Simulation summary

Calculations on CaSc3ZrSi5 (Ama2) with GGA-PBE yield a volumetric mass density of 3.55 g/cm^3, a formation energy ΔEcp relative to the most competing phases of 54 meV per atom, an atomization energy per atom of 5.07 eV atom⁻¹ and a DOS at EF of 0.53 per eV per atom. With GGA-PBE, we obtain for TiO2(B) (C2/m) a volumetric mass density of 3.63 g/cm^3 and an atomization energy per atom of 6.90 eV atom⁻¹. Experimentally, it has a density of 3.73 g/cm³ (TiO2(B), monoclinic). Experimentally, TiO2 (phase not stated) has a cohesive energy of 1913 kJ/mol (standard enthalpy of atomisation at 298 K).